Simulation summary

low-density amorphous structure of InGaZnO4 at 4.75 grams per cubic centimetre, O atom (neighbours Ga at 1.90 Å (which has 4 O), In at 2.10 Å (4 O), In at 2.11 Å (4 O); 2.5 Å from the defect) at an O vacancy holding one H (charge +1; as H on metal; the missing O was bonded to 2 In and 1 Ga; nearest metals Ga at 1.9 Å, In at 2.1 Å, In at 2.5 Å, Ga at 3.3 Å and In at 3.7 Å) by r2SCAN (remark: not checked against measurements; a learned potential made the glass; without the cell's charged background, about 0.2 eV higher per unit of positive charge; with the core hole its sign may differ) -> initial-state O 1s binding-energy shift (relative to its element's mean in the defect-free film) 0.76 eV, initial-state O 1s binding-energy shift (relative to the same atom without the defect) 0.69 eV